DFT results

According to r2SCAN+rVV10, Cs2CuICl6 in I4/mmm, No. 139 has a ΔE(VB1–VB2) of 0.00 eV. According to r2SCAN, Cs2TlZrOF5 in I4mm, No. 107 has a ΔE(VB1–VB2) of 0.83 eV. At the r2SCAN+rVV10 level, In3SnBr5 in P212121, No. 19 shows a ΔE(VB1–VB2) of 0.01 eV. At the r2SCAN+rVV10 level, Na4Er3YSe8 in R-3m, No. 166 shows a ΔE(VB1–VB2) of 0.00 eV. According to r2SCAN+rVV10, (HCl)2(Br2) in P-1, No. 2 has a ΔE(VB1–VB2) of 0.11 eV. At the r2SCAN+rVV10 level, C6N4S2Cl2 in P21/c, No. 14 shows a ΔE(VB1–VB2) of 0.00 eV. According to r2SCAN, Ba4SrSn5O15 in R-3m has a ΔE(VB1–VB2) of 0.00 eV. At the r2SCAN+rVV10 level, CaAg4Cl6 in Cm, No. 8 shows a ΔE(VB1–VB2) of 0.04 eV. According to r2SCAN, LaRhF6 in Fm-3m, No. 225 has a ΔE(VB1–VB2) of 0.00 eV. According to r2SCAN+rVV10, 2H-MoS2 in P63/mmc has a ΔE(VB1–VB2) of 0.53 eV. According to r2SCAN, Dy2W3O12 (dysprosium tungstate) in C2/c, No. 15 has a ΔE(VB1–VB2) of 0.00 eV. At the r2SCAN+rVV10 level, C14H24Si2 in C2/m shows a ΔE(VB1–VB2) of 0.15 eV. According to r2SCAN+rVV10, Li2TlAsBr6 in R-3, No. 148 has a ΔE(VB1–VB2) of 1.00 eV. According to r2SCAN, LiLa4CuO8 in Cmmm, No. 65 has a ΔE(VB1–VB2) of 0.58 eV. At the r2SCAN level, Yb2HfH8 in Imm2, No. 44 shows a ΔE(VB1–VB2) of 0.01 eV. According to r2SCAN, LiBa2B5O10 in P21/m, No. 11 has a ΔE(VB1–VB2) of 0.00 eV. At the r2SCAN level, Rb3PbIn3O8 in R-3m shows a ΔE(VB1–VB2) of 0.00 eV. At the r2SCAN+rVV10 level, Li2TiCl6 in R-3, No. 148 shows a ΔE(VB1–VB2) of 0.07 eV. At the r2SCAN+rVV10 level, C7H7NO3S in P-1, No. 2 shows a ΔE(VB1–VB2) of 0.19 eV. According to r2SCAN+rVV10, Cs3Sn2I2Br5 in I4/mmm, No. 139 has a ΔE(VB1–VB2) of 0.38 eV. At the r2SCAN+rVV10 level, NaLi2CuBr4 in I-42m shows a ΔE(VB1–VB2) of 0.00 eV. At the r2SCAN level, CuAl5S8 in F-43m, No. 216 shows a ΔE(VB1–VB2) of 0.00 eV. At the r2SCAN+rVV10 level, C21H15NS in P-1, No. 2 shows a ΔE(VB1–VB2) of 0.00 eV. At the r2SCAN+rVV10 level, FrPbBiCl6 in P312, No. 149 shows a ΔE(VB1–VB2) of 0.14 eV. At the r2SCAN+rVV10 level, C4H4N4O2 in Pccn, No. 56 shows a ΔE(VB1–VB2) of 0.00 eV. At the r2SCAN level, PbLa3O6 in R-3, No. 148 shows a ΔE(VB1–VB2) of 0.75 eV. According to r2SCAN, BaY2Mo4O16 in C2/c, No. 15 has a ΔE(VB1–VB2) of 0.00 eV. According to r2SCAN+rVV10, LiGa3I4 in I4/mmm, No. 139 has a ΔE(VB1–VB2) of 0.51 eV. At the r2SCAN level, SrLaGaO4 (strontium lanthanum gallate) in Cmcm, No. 63 shows a ΔE(VB1–VB2) of 0.00 eV. According to r2SCAN, Na2MgSi in P63/mmc, No. 194 has a ΔE(VB1–VB2) of 0.00 eV. At the r2SCAN+rVV10 level, C14H8O3 in P21212, No. 18 shows a ΔE(VB1–VB2) of 0.00 eV. At the r2SCAN+rVV10 level, Ba3CeS7 in Imm2, No. 44 shows a ΔE(VB1–VB2) of 0.13 eV.